Computed values

Te(Se) (q = 0) (site 2 of 3) in ordered HfS₀.₇₅Se₀.₇₅Te₀.₅ (space group #1) (24-atom cell, from the pure elements) was studied in rev-vdW-DF2 (remark: doubtful: it includes the strain energy of another functional's geometry), where its ΔEf equals 0.90 eV.
V(Ca) (q = 0) (site 1 of 2) in Ca3 La1 Mg4 (space group #123) (32-atom cell, from the pure elements) was studied in HSE (remark: doubtful: it includes the strain energy of another functional's geometry), where its ΔEf equals 1.36 eV.
V(Ru) (q = 0) in Fe1 Ir4 Ru1 (space group #47) (36-atom cell, from the pure elements) was studied in PET-OMat-S (machine-learned potential), where its ΔEf equals 1.99 eV.
Within HSE, V(Hf) (q = 0) (site 2 of 2) in C4 Hf2 Nb1 Ti1 (space group #10) (32-atom cell, from the pure elements) (remark: doubtful: it includes the strain energy of another functional's geometry) is found to have a ΔEf of 8.31 eV.
V(F) (q = 0) (5-fold site) in Ba2 Cu1 F6 (space group #64) (36-atom cell, from the pure elements) was studied in r²SCAN+D3(BJ)-ATM (remark: doubtful: it includes the strain energy of another functional's geometry), where its ΔEf equals 4.15 eV.
V(Ti) (q = 0) (next to 8 Ti) in Co3 Ti4 (space group #148) (28-atom cell, Ti-rich) was studied in PET-OMat-S (machine-learned potential), where its ΔEf equals 0.20 eV.
Within LDA, a neutral S-on-Se antisite in a sheet of Pt2S3Se (36-atom cell, from the pure elements) (remark: doubtful: it includes the strain energy of another functional's geometry) is found to have a ΔEf of -0.22 eV.
Within HSE, Arᵢ (q = 0) in As1 In3 Se4 Zn1 (space group #1) (36-atom cell, from the pure elements) is found to have a ΔEf of 2.35 eV.
Within r²SCAN, Pt(Sb) (q = 0) in Fe1 Hf2 Pt1 Sb2 (space group #122) (24-atom cell, from the pure elements) is found to have a ΔEf of 1.44 eV.
Ga(As) (q = 0) (site 4 of 4) in As4 Ga7 P2 Sb1 (space group #8) (42-atom cell, from the pure elements) was studied in rMS-RPBEl (remark: doubtful: it includes the strain energy of another functional's geometry), where its ΔEf equals 2.02 eV.
Within N12, a neutral Ge vacancy (site 9 of 11) in SnGe15 (space group Amm2) (32-atom cell, Sn-rich) (remark: doubtful: it includes the strain energy of another functional's geometry) is found to have a ΔEf of 2.38 eV.
Within HSE, a neutral Li vacancy (site 1 of 6) in Li3TaO4 (space group P2/c) (48-atom cell, from the pure elements) (remark: doubtful: it includes the strain energy of another functional's geometry) is found to have a ΔEf of 5.28 eV.
Within r²SCAN, V(Te) (q = 0) in B1 Hf2 Te1 (space group #166) (28-atom cell, from the pure elements) is found to have a ΔEf of 2.52 eV.
Within WC, V(Sb) (q = 0) (next to 4 Sc, 4 Y and 1 Zr) in Sb2 Sc2 Y1 Zr1 (space group #107) (30-atom cell, from the pure elements) (remark: doubtful: it includes the strain energy of another functional's geometry) is found to have a ΔEf of 4.37 eV.
Within r²SCAN+D3(BJ)-ATM, V(Hf) (q = 0) in Hf2 Ir1 O8 W1 (space group #65) (24-atom cell, from the pure elements) is found to have a ΔEf of 8.93 eV.
V(Al) (q = 0) (site 3 of 3) in Al2 N3 Sc1 (space group #187) (48-atom cell, from the pure elements) was studied in r²SCAN, where its ΔEf equals 7.71 eV.